{"formula": "Ni vacancy at the Al-terminated NiAl(100) surface (CsCl structure)", "case": "ideal bulk truncation, energetically most favorable termination", "xc": "DFT (PBEsol)", "remark": "the same calculation in r2SCAN missed its lab check on pure metals' adatoms; this ideal face wouldn't be stable in equilibrium", "barrier height for migration [eV]": 1.10, "activation energy for diffusion (formation + migration), stoichiometric crystal at 300 °C [eV]": 1.52}